Computed values

Compound; Symmetry; Case; Functional; Result
Ba4PbTe5; I4/mmm; -; PBEsol; cell volume per atom 40.4 Å³/atom
Mg5Ta3N8; R-3m; neutral O interstitial, 32-atom cell; HSE06; average DOS within approximately ±0.4 eV of the Fermi level 0.128 states/eV per atom